{"formula": "SnHgS2", "sg": "P3m1", "xc": "r²SCAN+SOC", "remark": "doubtful: it relaxed to a cell whose proportions differ from the given one's by over 8%", "hole effective mass mh* harmonically averaged over directions [m0]": 0.563}
{"formula": "Zr2RuSi2", "sg": "Immm", "xc": "BEEF-vdW", "mean atomic volume [Å^3/atom]": 17}